Simulation summary

crystal; space group; method; remark; enthalpy of formation [eV/atom]
Ag₂ZnFeF₇; Ima2, no. 46; PBE+U; -; -2.14
Pb₃Mo₂O₇; I4/mmm, no. 139; PBEsol; -; -1.49
Al₃GaO₆; R3, no. 146; r2SCAN; doubtful: it includes the strain energy of another functional's geometry; -3.04
In2GaN3; P3m1; PBE+D3; -; -0.11
Cr2Te3; R-3; PBEsol; doubtful: it includes the strain energy of another functional's geometry; -0.13
Mg₂CdZn₅O₈; Cm, no. 8; LDA; doubtful: it includes the strain energy of another functional's geometry; -1.92
ZrHfSi₂; P2₁/m, no. 11; PBEsol; -; -0.96
HfMoN₂; P3m1, no. 156; LDA; doubtful: it includes the strain energy of another functional's geometry; -1.22
Al₃B₅N₈; P3m1, no. 156; r2SCAN+SOC; doubtful: it includes the strain energy of another functional's geometry; -0.61
Ba2ScNbO6; Pmm2; rSCAN; -; -3.42
GaScSi₂O₇; C2, no. 5; MACE-MPA-0 (machine-learned potential); -; -2.89
YIn₂Bi₂As; P6̄m2, no. 187; PBE+D3(BJ); -; -0.21